Calculated properties

formula; case; method; remark; result
Se + Hf system (two neutral atoms in free space); lowest-energy electronic solution found, vs. two non-interacting atoms; scalar-relativistic CCSD(T); "not checked against measurements; lacks spin-orbit coupling, which matters here"; "interaction energy (1 Å apart) 193.6 eV; interaction energy (1.1 Å apart) 123.4 eV; interaction energy (1.3 Å apart) 52.06 eV; interaction energy (1.4 Å apart) 33.39 eV; interaction energy (1.5 Å apart) 20.05 eV; interaction energy (1.6 Å apart) 10.99 eV"
an isolated pair of neutral Ru and Lu atoms; lowest electronic state found, relative to the separate atoms; scalar-relativistic r²SCAN; not checked against measurements; "interaction energy (1.4 Å apart) 22.70 eV; interaction energy (1.5 Å apart) 11.38 eV; interaction energy (1.6 Å apart) 4.597 eV; interaction energy (1.8 Å apart) -1.403 eV; interaction energy (2 Å apart) -3.512 eV"
Ru + Te system (two neutral atoms in free space); lowest-energy electronic solution found, vs. two non-interacting atoms; scalar-relativistic CCSD(T); not checked against measurements; "interaction energy (1.6 Å apart) 16.83 eV; interaction energy (1.8 Å apart) 4.652 eV; interaction energy (2 Å apart) -0.391 eV; interaction energy (2.2 Å apart) -2.458 eV"
Al + Cr system (two neutral atoms in free space); lowest-energy electronic solution found, vs. two non-interacting atoms; scalar-relativistic r²SCAN; not checked against measurements; "interaction energy (0.15 Å apart) 10731.9 eV; interaction energy (0.2 Å apart) 6127.5 eV; interaction energy (0.25 Å apart) 3879.2 eV; interaction energy (0.3 Å apart) 2640.4 eV; interaction energy (0.35 Å apart) 1793.7 eV; interaction energy (0.4 Å apart) 1247.2 eV"
V + As system (two neutral atoms in free space); lowest-energy electronic solution found, vs. two non-interacting atoms; scalar-relativistic r²SCAN; "not checked against measurements; r2SCAN's free V atom has a configuration that isn't the lowest in CCSD(T)"; "interaction energy (1.5 Å apart) 9.446 eV; interaction energy (1.6 Å apart) 4.867 eV; interaction energy (1.8 Å apart) -0.214 eV; interaction energy (2 Å apart) -2.073 eV"
K + W system (two neutral atoms in free space); lowest-energy electronic solution found, vs. two non-interacting atoms; scalar-relativistic LDA; not checked against measurements; "interaction energy (0.7 Å apart) 601.4 eV; interaction energy (0.8 Å apart) 361.4 eV; interaction energy (0.9 Å apart) 221.7 eV"
an isolated pair of neutral Br and Sr atoms; lowest electronic state found, relative to the separate atoms; scalar-relativistic LDA; not checked against measurements; "interaction energy (0.7 Å apart) 656.7 eV; interaction energy (0.8 Å apart) 406.9 eV; interaction energy (0.9 Å apart) 265.6 eV; interaction energy (1 Å apart) 177.7 eV; interaction energy (1.1 Å apart) 119.9 eV; interaction energy (1.2 Å apart) 81.85 eV"
Xe + Ba system (two neutral atoms in free space); lowest-energy electronic solution found, vs. two non-interacting atoms; scalar-relativistic ωB97M-V; not checked against measurements; "interaction energy (1.4 Å apart) 96.21 eV; interaction energy (1.5 Å apart) 71.54 eV; interaction energy (1.6 Å apart) 53.40 eV; interaction energy (1.8 Å apart) 28.60 eV; interaction energy (2 Å apart) 15.44 eV; interaction energy (2.2 Å apart) 8.378 eV"
an isolated pair of neutral Pd and Ba atoms; lowest electronic state found, relative to the separate atoms; scalar-relativistic Hartree-Fock; not checked against measurements; "interaction energy (0.35 Å apart) 9348.5 eV; interaction energy (0.4 Å apart) 6503.6 eV; interaction energy (0.45 Å apart) 4707.9 eV; interaction energy (0.5 Å apart) 3486.0 eV; interaction energy (0.6 Å apart) 1965.1 eV; interaction energy (0.7 Å apart) 1144.7 eV"
Ar + Sb system (two neutral atoms in free space); lowest-energy electronic solution found, vs. two non-interacting atoms; scalar-relativistic MP2; not checked against measurements; "interaction energy (2.6 Å apart) 1.180 eV; interaction energy (2.8 Å apart) 0.646 eV; interaction energy (3 Å apart) 0.341 eV; interaction energy (3.25 Å apart) 0.140 eV; interaction energy (3.5 Å apart) 0.047 eV; interaction energy (3.75 Å apart) 0.006 eV"
Te + Au system (two neutral atoms in free space); lowest-energy electronic solution found, vs. two non-interacting atoms; scalar-relativistic PBE0; not checked against measurements; "interaction energy (1.5 Å apart) 35.43 eV; interaction energy (1.6 Å apart) 21.75 eV; interaction energy (1.8 Å apart) 6.977 eV; interaction energy (2 Å apart) 0.769 eV; interaction energy (2.2 Å apart) -1.631 eV; interaction energy (2.4 Å apart) -2.332 eV"
an isolated pair of neutral K and Pb atoms; lowest electronic state found, relative to the separate atoms; scalar-relativistic PBE0; "not checked against measurements; lacks spin-orbit coupling, which matters here"; "interaction energy (1.6 Å apart) 21.10 eV; interaction energy (1.8 Å apart) 10.56 eV; interaction energy (2 Å apart) 5.293 eV; interaction energy (2.2 Å apart) 2.464 eV; interaction energy (2.4 Å apart) 0.665 eV; interaction energy (2.6 Å apart) -0.352 eV"